Simulation summary

potassium silver rhenium oxide (KAgRe$_2$O$_8$) in #12 | r2SCAN shifted to the HSE06 gap | onset of direct absorption at 1 per μm: 4.21 eV | calculated onset above band gap: 0.08 eV | onset of direct absorption at 10 per μm: 4.58 eV | direct absorption at 589 nm: 0.00 per μm | efficiency of an ideal solar cell 0.5 μm thick by direct absorption: 0.0 %
yttrium bismuth antimonide (Y$_2$BiSb) in #166 | r2SCAN+rVV10 | states at the Fermi level per eV per atom of its element (Y 4d): 0.14 | states at the Fermi level per eV per atom of its element (Bi 6s): 0.00 | states at the Fermi level per eV per atom of its element (Bi 6p): 0.093 | states at the Fermi level per eV per atom of its element (Sb 5s): 0.00 | states at the Fermi level per eV per atom of its element (Sb 5p): 0.077
Cs2CaPuCl6 in Fm-3m | r2SCAN+rVV10 shifted to the HSE06 gap | direct absorption at 589 nm: 3.8 per μm | efficiency of an ideal solar cell 0.5 μm thick by direct absorption: 29.8 %
intermetallic CoSn$_2$ in #12 | DFT (r2SCAN) | plasma frequency: 4.61 eV | rms Fermi velocity: 6.31 ×10⁵ m/s | resistivity times mean free path: 17.4 ×10⁻¹⁶ Ω m² | lowest plasma frequency: 3.65 eV | highest plasma frequency: 5.32 eV | resistivity times mean free path along best axis: 11.7 ×10⁻¹⁶ Ω m²